First-principles data

When a Fe interstitial (Fe_i) in monoclinic zirconia (charge +3, 3 unpaired electrons) is calculated with GGA-PBEsol, the d(Fe–O) for the 2 closest O atoms is 1.80 Å, the stretching force constant between iron and each of its 2 nearest oxygen atoms is 13.2 eV/Å², the iron–oxygen separation for the 3rd to 4th closest neighbouring oxygen atoms is 1.86 Å, the spring constant for stretching between iron and the 3rd to 4th closest oxygen atoms is 11.1 eV/Å², the d(Fe–Zr) for the 2 closest Zr atoms is 2.57 Å and the stretching force constant between iron and each of its 2 nearest zirconium atoms is 7.9 eV/Å².